SiH$_3$ on Ru(0001) with one hcp-hollow O per four surface Ru atoms in a (2×2) arrangement, adsorbed as the whole molecule, 0.99 per square nanometre by r2SCAN+rVV10 (remark: at best metastable, as a reacted form is lower in r2SCAN+rVV10) → shortest Si(adsorbate)-Ru(surface) bond length 2.44 angstrom, shortest H(adsorbate)-Ru(surface) bond length 1.72 angstrom, maximum adsorption-induced Si–H bond length change 0.223 angstrom